First-principles data

ZnMgSe₂ in Cm, cadmium atom occupying a zinc lattice site (Cd_Zn) (site 1 of 4), 1/8 substitution; mBEEF (remark: doubtful: it includes the strain energy of another functional's geometry); substitution energy: 0.14 eV
CuPd₂Sc₃ in P4/mmm, (110)-oriented surface, 9.2 Å thick layer; optB86b-vdW (remark: doubtful: it includes the strain energy of another functional's geometry); surface formation energy: 1.45 J/m²
Ag₂AuPt in C2/m, (010)-oriented surface, 8.5 Å thick layer; HSE06 (remark: doubtful: it includes the strain energy of another functional's geometry); surface formation energy: 1.15 J/m²
TlLi in Pm3̄m, (110)-oriented surface, 7.2 Å thick layer; r²SCAN+SOC (remark: doubtful); vacuum work function: 3.80 eV